Crystal & Space group & Case & Theory & Remark & Defect formation energy at mid-gap [eV] \\
\hline
PtO$_{2}$ (platinic oxide) & No. 186 & point defect N$_{O}$, Wyckoff site 2b, x = 1/3, y = 2/3, z = 0.39, in equilibrium with the competing phases the host would decompose into & r2SCAN+rVV10 with HSE06 band edges & - & 3.04 \\
Cu$_{2}$ZnGeTe$_{3}$S & No. 8 & point defect N$_{S}$, in the growth environment that most promotes this defect & r2SCAN+rVV10 with HSE06 band edges & - & 2.02 \\
Cu$_{2}$MgSiSe$_{3}$S & No. 8 & point defect P$_{Si}$, in the growth environment that most promotes this defect & r2SCAN with HSE06 band edges & - & 2.06 \\
Y$_{3}$BiSe$_{6}$ & No. 11 & point defect V$_{Se}$, 2e site at (0.38, 0.25, 0.53), most favorable growth conditions for the defect & r2SCAN+rVV10 with HSE06 band edges & further charges may be stable & 1.29 \\